Computed values

compound & symmetry & case & method & remark & result \\
\hline
amorphous InGaZnO4 & - & O atom (bonded to 1 In, 1 Ga and 2 Zn; 2.76 Å from the defect) at an O vacancy (charge 0; the missing O was bonded to 1 In, 1 Ga and 2 Zn; nearest metals In at 1.7 Å, Zn at 1.9 Å, Zn at 2.1 Å, Ga at 2.6 Å and In at 3.3 Å) & HSE06 on r2SCAN geometries & such values missed their lab check; a learned potential made the glass & nuclear quadrupole coupling constant C_Q of ¹⁷O -3.63 MHz \\
dicobalt hexacarbonyl tert-butylacetylene adsorbed on amorphous SiO2 with 4.1 Si-CH3 per nm² & - & molecular adsorption, coverage 0.69 nm⁻² & HSE06-D3//r2SCAN+rVV10 & not checked against measurements; one small patch, and a learned potential made the glass & adsorption energy E_ads (negative = exothermic) -0.81 eV \\
hydrogen-passivated Si(100)-2×1 surface with a single H on every dimer atom & - & C atom (in C5H5Co; bonded to H, 2 C and Co; one of 5 alike) of the adsorbed product of the step Si-H* + CoCp2 → Si-Co(C5H5)* + CpH, areal coverage of 0.85 per square nanometer & r2SCAN on r2SCAN+rVV10 geometries & the product may have lower forms; less sure, as electrons probably drifted into a level that the hole pulls down & Q_Bader of C (final state, incl. core-hole charge) -1.24 e; change in adsorbate Bader electron population from the ground state to the core-hole state (overestimates electron transfer) 0.50 \\
MoSi2 thermal ALD with alternating Mo(CO)6 and Si3H8 pulses, Mo(CO)6 first, on Si-terminated tetragonal MoSi2(112) & - & doses: 10 Pa for 2 s then 100 Pa for 10 s, with 5 s purges & a mean-field microkinetic model on optB88-vdW//rev-vdW-DF2 (worse than guessing on published processes) & this model missed its lab check; the model has no sink for the precursor's carbon, so any that stays limits growth; saturation is unsure, as dense layers rebuild the surface; no growth of MoSi2; that may be false, as this functional puts deposition too far uphill & net number of Mo atoms deposited per unit area per cycle at 100 °C 0.00 atoms/nm²; net number of Si atoms deposited per unit area per cycle at 100 °C 0.00 atoms/nm²; net number of Mo atoms deposited per unit area per cycle at 200 °C 0.00 atoms/nm²; net number of Si atoms deposited per unit area per cycle at 200 °C 0.00 atoms/nm²; net number of Mo atoms deposited per unit area per cycle at 400 °C 0.025 atoms/nm²; net number of Si atoms deposited per unit area per cycle at 400 °C 0.051 atoms/nm² \\
m-HfO2 & - & interstitial carbon atom (C_{i}), charge -1, spin 1/2, about C1 symmetry, nucleus: Hf with 7 O at 2.11 to 2.31 Å and 1 C at 2.17 Å, 2.17 Å from the atom with the most spin & HSE06 hybrid DFT & this charge is never the stable one; the isotropic part lacks core polarization & ¹⁷⁷Hf Fermi contact hyperfine interaction 6.16 MHz; b(¹⁷⁷Hf) in A∥ = a + 2b 2.47 MHz \\
amorphous Si3N4 with 4.3 NH2 and 4.3 NH per nm² & - & reaction N-H* + Hf(NEtMe)4 → N-Hf(NEtMe)3* + HNEtMe (Hf(NEtMe)4 = tetrakis(ethylmethylamido)hafnium) at a full inhibitor layer of acetylacetone (enol) (bound by Hacac + NH2* → C5H7O2* + NH3; 3.4 per nm²), less one molecule per cell,, 1.16 nm² cell & r2SCAN+rVV10 & not checked against measurements; its edge-sharing tetrahedra may be unusually reactive; one patch of a glass that a learned potential made; the slab has a lower form & reaction energy to the adsorbed products, relative to the separated reactants 1.43 eV; overall reaction energy, separated reactants to separated products 1.13 eV \\
Pt(CH3)2(cod) adsorbed on Si-terminated PtSi(011) (axes b < a < c) & - & cod: 1,5-cyclooctadiene & rev-vdW-DF2 & this method missed its lab check & E_ads (negative if bound) -2.03 eV; E_form (ref. Pt(s), CH4(g), H2(g)) 7.89 eV \\
BN & F-43m & gallium replacing boron (Ga_{B}), electrically neutral, 1x10^20 defects/cc & HSE06 (partly with r2SCAN force constants) + T-matrix and Boltzmann transport & the same calculation in r2SCAN missed its lab check & mean rate of pure mass-difference scattering of phonons by defects at 3 THz 0.59 ns⁻¹; mean rate of pure mass-difference scattering of phonons by defects at 4 THz 2.3 ns⁻¹; mean rate of pure mass-difference scattering of phonons by defects at 6 THz 26 ns⁻¹; mean rate of pure mass-difference scattering of phonons by defects at 8 THz 340 ns⁻¹; mean rate of pure mass-difference scattering of phonons by defects at 12 THz 120 ns⁻¹; mean rate of pure mass-difference scattering of phonons by defects at 16 THz 66 ns⁻¹ \\
bare Mo(110) & - & Mo(CO)6 adsorbed, 1.12 nm² cell, gas at 10 Pa & transition-state theory on optB88-vdW//r2SCAN+rVV10 & not checked against measurements; the adsorbed molecule has a nearly broken bond & log₁₀ of the equilibrium fractional surface coverage of the undissociated molecule at 250 °C, reactions excluded 0.0 \\
aqueous conversion of [Hf(HPO4)(OH)4(H2O)]²⁻ (octahedral, singlet, ligand bound by 1 phosphoryl O, protonated at phosphoryl O) to [Hf(H2PO4)(OH)5]²⁻ (octahedral, singlet, ligand bound by 1 phosphoryl O, protonated at phosphoryl O ×2) & - & balanced by liquid water; ligand, in any protonation state: phosphate & ωB97M-V/SMD//B3LYP-D4 with no outer waters & not checked against measurements & standard Gibbs free energy change at 25 °C 8.9 kJ mol⁻¹ \\
ZrHfO4 & Pc & copper replacing hafnium (Cu_{Hf}), M_tot = 4 μ_B at q = +1, M_tot = 3 μ_B at q = 0 & DD-r2SCAN & one charge is never the lowest (negative U); the same atoms are lower as another defect; the spin is unsure; the host also self-traps holes; such barriers missed their lab check, and real ones can be far lower & classical thermal barrier for hole capture from the 1D configuration-coordinate model, starting charge state 0 0.00 eV; hole capture barrier from Marcus theory (initial charge state 0) 0.00 eV \\
wurtzite Al0.75Sc0.25N with Zn on 4.17% of the cation sites and Zr on 4.17% of the cation sites & - & stress-free, one quasi-random Al32Sc12Zr2Zn2N48 cell & r2SCAN meta-GGA & - & static dielectric tensor component ε11 = ε22 at constant strain (3 ∥ c) 9.61; εzz (static, z ∥ c) at constant strain 12.96 \\
thermal ALD recipe for Ru on Ru(10-15) that doses (η4-buta-1,3-diene)(η6-ethylbenzene)ruthenium(0), O3 and H2 in that order & - & doses: 10 Pa for 2 s then 100 Pa for 10 s then 100 Pa for 10 s, with 5 s purges, PhEt: ethylbenzene & a mean-field microkinetic model on rev-vdW-DF2 (worse than guessing on published processes) & this model missed its lab check; every site acts as a step edge in the model; the precursor already loosens a ligand as it lands; the model has no sink for the precursor's carbon, so any that stays limits growth; by-products leave only because the model's crowding weakens their binding; self-limited growth & net number of Ru atoms deposited per unit area per cycle at 200 °C 4.2 atoms/nm²; net number of Ru atoms deposited per unit area per cycle at 300 °C 3.5 atoms/nm²; net number of Ru atoms deposited per unit area per cycle at 400 °C 2.1 atoms/nm² \\
a-InGaZnO (In:Ga:Zn = 1:1:4) & - & Zn atom (neighbours O at 1.92, 1.93, 2.02 and 2.04 Å; nearest metal Ga at 2.88 Å; 2.36 Å from the defect) at interstitial H (charge 0; as H on metal; nearest metals Zn at 1.8 Å, Zn at 2.1 Å, Ga at 2.4 Å, Zn at 2.4 Å and Zn at 2.9 Å) & LAK on r2SCAN geometries & a learned potential made the glass; the isotropic part lacks core polarization; this form is never the stable one in HSE06 & ⁶⁷Zn Fermi contact coupling constant -10.1 MHz; principal ⁶⁷Zn HFCC (smallest in magnitude) -9.4 MHz; principal ⁶⁷Zn hyperfine coupling constant of intermediate magnitude -9.9 MHz; largest-magnitude ⁶⁷Zn A-tensor principal component -10.8 MHz \\
amorphous In-Ga-Zn oxide (In:Ga:Zn = 4:2:3) & - & Zn atom (bonded to 4 O; 3.42 Å from the defect) at interstitial H (charge -1; as a hydroxyl; nearest metals In at 2.4 Å, In at 2.5 Å, Ga at 2.9 Å, Ga at 2.9 Å and In at 3.1 Å) & LAK on r2SCAN geometries & such values missed their lab check; a learned potential made the glass; it may ionize in a larger cell; metals trap two of the electrons, and in HSE06 such forms are almost never as stable as charge +1; includes a lasting rearrangement of the glass; the sign means little, as η is near 1 & ⁶⁷Zn quadrupolar coupling constant C_Q -26.2 MHz \\